Simulation summary

TASK gives CsRbPuO2Br4 in #8 a net spin moment of 0.22 μ_B/atom.
BLYP gives Ir2Co in C2/m a net spin moment of 0.58 μ_B/atom.